First-principles data

- an O vacancy near the interface of amorphous HfO2 on amorphous SiO2 (model 2), 1.2 Å into the amorphous SiO2 from interface 1, total charge 0, reaction: Si-Si + HF → Si-F + H-Si: HISS (remark: one path at one site in one model; an end point may not be fully relaxed; may include a change elsewhere in the stack; the reactants have a lower arrangement; the products have a lower arrangement; not checked against measurements) energy of the final state relative to the initial state -0.42 eV
- an O vacancy near the interface of SiO2 on relaxed Si0.25Ge0.75(001), 0.1 Å into the Si0.25Ge0.75 from interface 1, total charge 0, reaction: Si-Si + HF → Si-F + H-Si: DFT-r2SCAN (remark: one path at one site in one model; an end point may not be fully relaxed; the path dips below its start; the path dips below its end; not checked against measurements) energy of the final state relative to the initial state -0.01 eV
- regular O atom near the interface of SiO2 on Si0.75Ge0.25(001) strained to Si, 0.5 Å into the amorphous SiO2 from interface 2, total charge +1, reaction: H in a bond of the channel → H on the interface's O: DFT-HSE06 (remark: one path at one site in one model; an end point may not be fully relaxed; the reactants have a lower arrangement; not checked against measurements) energy of the final state relative to the initial state 0.10 eV
- unsaturated As bond with As, Ga and In back-bonds, one each, near the interface of Al₂O₃ on As-terminated In₀.₅Ga₀.₅As(001), 1.3 Å into the In0.5Ga0.5As from interface 1, the upper As-terminated (001) face of In0.5Ga0.5As against Al2O3, total charge 0, reaction: among the atoms of As• + HCl, a step that breaks Al-O and Cl-H and forms As-H, Al-Cl, O-Al, O-Al, Al-O and Al-Cl: RPBE (remark: one path at one site in one model; may include a change elsewhere in the stack; the start is hardly a minimum; not checked against measurements) energy of the final state relative to the initial state -2.07 eV
- near-interface Si dangling bond with three O neighbours in SiO₂/Si(001) (model 3), 3.6 Å into the amorphous SiO2 from interface 2, total charge 0, reaction: Si-H + NH3 → Si-NH2 + H2: RPBE (remark: one path at one site in one model; the reactants have a lower arrangement; the products have a lower arrangement; not checked against measurements) energy of the final state relative to the initial state -0.32 eV
- normal Si–N bond at the polar-face nitrided SiO₂/4H-SiC interfaces, 0.3 Å into the amorphous SiO2 from interface 1, the Si face, (0001), of 4H-SiC against nitrided SiO2, total charge 0, reaction: among the atoms of Si-N + HCl, a step that breaks Si-C and Cl-H and forms Si-Cl, Si-C and N-H: DFT-HSE06 (remark: one path at one site in one model; the reactants have a lower arrangement; not checked against measurements) energy of the final state relative to the initial state -1.47 eV